First-principles data

We ran rev-vdW-DF2 on the band of the rock of OH2 bonded to La (mixed with the wag of OH2 bonded to La; one mode per cell) at the reacting site after the step La-O-H* + Hf(NMe2)4 → La-O-Hf(NMe2)3* + HNMe2 (earlier: LaCp3 binds at O-H and loses Cp as CpH, then H2O replaces the grafted group's Cp with OH, releasing CpH (twice)) on α-cristobalite SiO2(101) with 4.9 single silanols per nm² (1.6 nm² cell) (remark: such values missed their lab check in r2SCAN+rVV10; other bonds also changed, which the equation doesn't show; the product may have lower forms) and found that its harm. freq. is 788 cm^-1.